Calculated properties

Formula & Case & Functional & Remark & Initial-state ΔBE(O 1s) vs. the O mean in the defect-free film [eV] & Initial-state ΔBE(O 1s) vs. the same atom without the defect [eV] \\
\hline
amorphous InGaZnO$_{4}$ & O atom (bonded to 1 In, 1 Ga and 1 Zn; 3.15 Å from the defect) at an O vacancy (charge +2; the missing O was bonded to 2 Ga and 1 Zn; nearest metals Ga at 2.3 Å, Zn at 2.4 Å, Ga at 2.4 Å, Ga at 3.1 Å and In at 3.5 Å) & DFT (r2SCAN) & not checked against measurements; a learned potential made the glass; without the cell's charged background, about 0.2 eV higher per unit of positive charge; with the core hole its sign may differ & -0.39 & -0.10 \\
amorphous In$_{2}$O$_{3}$ & O atom (bonded to 4 In; 3.35 Å from the defect) at an O vacancy holding one H (charge -1; as H on metal; the missing O was bonded to 3 In; nearest metals In at 1.8 Å, In at 1.9 Å, In at 2.2 Å, In at 3.5 Å and In at 3.5 Å) & DFT (r2SCAN) & not checked against measurements; a learned potential made the glass; it may ionize in a larger cell; metals trap two of the electrons, and in HSE06 such forms are almost never as stable as charge +1; without the cell's charged background, about 0.2 eV higher per unit of positive charge; with the core hole its sign may differ & 0.32 & 0.18 \\
amorphous In-Ga-Zn oxide (In:Ga:Zn = 1:1:2) & O atom (bonded to 1 In and 3 Zn; 3.82 Å from the defect) at interstitial H (charge -1; as H on metal; nearest metals In at 1.8 Å, In at 2.0 Å, In at 2.9 Å, Zn at 3.0 Å and Zn at 3.0 Å) & DFT (r2SCAN) & not checked against measurements; a learned potential made the glass; usually not the lowest form at this charge; includes a lasting rearrangement of the glass; without the cell's charged background, about 0.2 eV higher per unit of positive charge; with the core hole its sign may differ & 0.01 & 0.03 \\